Calculated properties

## Y2Ni17 in R-3m
r2SCAN meta-GGA results
transport spin polarisation Pt (negative for minority spin): 53 %

## Ta2NiTe3 in #12
r2SCAN+rVV10 results
transport spin polarisation Pt (negative for minority spin): 0.0 %

## A-site-ordered perovskite CaCu3V4O12
r2SCAN meta-GGA results
transport spin polarisation Pt (negative for minority spin): 100 %

## Ni2Ta6C3S6 in #164
r2SCAN+rVV10 results
transport spin polarisation Pt (negative for minority spin): 0.0 %